1. initially clean Mo(110) with 1.2 F atoms added per nm², recoil ejection of Mo from the surface, outward kick perpendicular to the surface on the Mo atom (10 Mo-Mo plus 1 Mo-F surface bonds, 1.48 Å below the top atom), 0.84 nm² supercell at 0 K, one trajectory after 8.21 eV recoil: r2SCAN molecular dynamics E⊥(Mo) at t = 14.31 fs 7.11 eV, E⊥(Mo) at t = 26.78 fs 5.62 eV, E⊥(Mo) at t = 43.57 fs 4.41 eV, E⊥(Mo) at t = 62.48 fs 3.32 eV, E⊥(Mo) at t = 82.1 fs 2.40 eV, E⊥(Mo) at t = 108.25 fs 1.58 eV